Calculated properties

compound; symmetry; functional; result
Ba2IrGa6; P-3m1; DFT-r2SCAN; density of states at the Fermi energy 0.39 per eV per atom
tetragonal CaNiRhGe2; I-4m2, tetragonal; DFT-r2SCAN; "lightness (L*) 71; CIE a* 8; CIE b* -1; C* (CIELAB color) 8"